DFT results

* the gas-phase dissociation SnMe3(CF3)⁻ → SnMe3 + CF3⁻: ωB97M-V//ωB97X-D3(BJ) (remark: not checked against measurements; the ion is at best metastable; a dipole-bound anion wouldn't show in this basis) ΔE of dissociation at 0 K 1.19 eV
* a-SiO$_2$ (4.1 OH/nm²), reaction [C2H3O2]* + Mo(NMe2)4 → NMe2* + [C2H3O2]Mo(NMe2)3 (Mo(NMe2)4 = tetrakis(dimethylamido)molybdenum) at a full inhibitor layer of acetic acid (bound by AcOH + OH* → C2H3O2* + H2O; 3.4 per nm²), less one molecule per cell,, simulation cell cross-section 1.45 nm²: HSE06-D3(BJ)//r2SCAN+rVV10 (remark: not checked against measurements; one patch of a glass that a learned potential made; the slab has a lower form) adsorbed-product state energy with respect to the isolated reactants -0.80 eV, reaction energy including product desorption, relative to the separated reactants -0.05 eV